Calculated properties

optB88-vdW predicts that NiAs-type SnCu (P63/mmc) (+1.5% shear strain between [0001] and [11-20]) has a calculated electronic band gap of 0.0 eV.
HSE gives WCo2 (Cmcm) a formation energy per atom of 0.6 eV atom⁻¹.
GGA-PBEsol gives Li₂NbPO₆ (R-3) an elastic constant C13 of 111.3 GPa, an elastic constant C33 of 349.2 GPa, an elastic constant C44 of 153.1 GPa, a Voigt-Reuss-Hill Poisson ratio ν_VRH of 0.198, a polycrystalline longitudinal sound velocity of 9.139 km s⁻¹ and an aggregate shear-wave velocity VS of 5.610 km s⁻¹.
HSE gives PbHg₂MgTe₄ (I-4) an atomic volume of 38 Å^3/atom.
r2SCAN+D4 gives CdPO2Cl (P21/m) (remark: without LO-TO splitting) a highest Γ-point phonon frequency of 845 cm⁻¹.
r²SCAN predicts that B₇NP₆ (I-4m2) (-2.4% uniaxial strain along [001]) has an E(ε) − E(0) of 7.092 meV per atom and a longitudinal stress in uniaxial tension (+) or compression (−) of -8.546 GPa.
HSE gives NiLa₃O (Pm-3m) a calculated electronic band gap of 0.0 eV.
r²SCAN predicts that LaWN₂ (P4/mmm) has an in-plane ρλ product of 9.350 10⁻¹⁶ Ω m² and a ρλ product along [001] of 23.76 10⁻¹⁶ Ω m².